{"formula": "the reaction W((CH3)3CN)2(N(CH3)2)2(g) + NH3(g) → W(s) + 5 HCN(g) + 7 CH4(g)", "xc": "r2SCAN+rVV10//rev-vdW-DF2", "remark": "this method missed its lab check, putting depositions too far uphill", "electronic energy change of the reaction, ΔE [eV]": 6.32, "free energy change of the reaction at 200 °C, 1 bar of each gas [eV]": -1.69, "free energy change of the reaction at 300 °C, 1 bar of each gas [eV]": -3.16, "free energy change of the reaction at 400 °C, 1 bar of each gas [eV]": -4.61}